Computed values

r2SCAN+rVV10 predicts that a free-standing (111) film of 5 cation layers cut from monoclinic (P21/c) HfO2 (with 1 × (O added as a peroxide) on each face per 49 Å² cell) (remark: not checked against measurements; the k-mesh can miss a band edge) has an ionisation potential averaged over the two faces of 6.69 eV, a mean of the top- and bottom-surface EAs of 2.87 eV and a calculated bandgap (counting any surface states) of 3.82 eV. one-shot HSE06 on r2SCAN+rVV10 orbitals and geometries gives an isolated slab with 6 metal-atom layers built from bulk P42/nmc Hf₀.₅Zr₀.₅O₂ in the (110) orientation (indexed on a 3.6 × 3.6 × 5.2 Å cell, Hf and Zr in alternate planes, 2×1 cell, bare, held to its symmetry) (remark: not checked against measurements; keeps its phase only while its symmetry is held; the k-mesh can miss a band edge) an ionisation potential averaged over the two faces of 8.21 eV, a mean of the top- and bottom-surface EAs of 3.18 eV and a calculated bandgap (counting any surface states) of 5.02 eV. r2SCAN+rVV10 gives a Pca2_1 ZrO₂ (111) slab in vacuum (5 cation layers) (bulk polarization along c, 1×2 supercell, F⁻ bound to the positive termination and F in place of O on the negative one, 3 of each per 92 Å² cell) (remark: not checked against measurements; the k-mesh can miss a band edge) an ionization potential (IP) on the positive-polarization side of 6.97 eV, an ionisation energy I of the surface with negative bound charge of 6.59 eV, an electron affinity (EA) on the face with positive polarisation charge of 2.96 eV, a P− surface electron affinity of 2.58 eV and a calculated bandgap (counting any surface states) of 4.01 eV.